Sn2In6Au7 (R3) | DFT-r2SCAN | lattice constant a: 7.807 Å | lattice constant c: 20.05 Å